According to r2SCAN+rVV10 with HSE06 band edges, the GeO$_2$(100) [P4$_2$/mnm]/CuInSe$_2$(101) [I$\bar{4}$2d] interface, coincidence cell 2 has a valence offset (film less substrate) of -3.19 eV and a conduction offset (film less substrate) of -0.182 eV.